Computed values

According to r²SCAN, TiV$_{2}$Tc$_{2}$Co [Pmma] has a mass per unit volume of 8.28 g cm⁻³, a decomposition energy (negative if stable) of 24 meV per atom, an E$_{coh}$ of 5.62 eV/atom and a DOS(E$_{F}$) of 0.40 per eV per atom.

At the r²SCAN level, the (10-1) surface of Al2GeO5 [C2/c] (remark: may be polar) shows a specific surface energy of 2.36 J m⁻².

According to r²SCAN, MoSi2-type TaNi$_{2}$ has an E$_{form}$ of -0.32 eV/atom.

At the r²SCAN level, Al$_{4}$As$_{3}$P [I$\bar{4}$2m] shows a net magnetic moment μ of 0.00 μB per atom.

At the r²SCAN level, a (101)-oriented surface of monoclinic titanium monoxide shows a work function Φ of 2.73 eV. When TiO (phase not stated) is measured, the work function is 4.7 eV (photoemission spectroscopy).

According to r²SCAN, Rh4PdCu4Zn7Ge2 [P4/mmm] has an elastic shear modulus of 54 GPa and an E-modulus of 146 GPa.

According to G0W0 with spin-orbit coupling, CdGa$_{2}$SiAs$_{4}$ [I$\bar{4}$2m] has a calculated band gap of 1.27 eV.

According to r2SCAN0, InTiMo2O6 [Amm2] has a mass per unit volume of 5.22 g cm⁻³.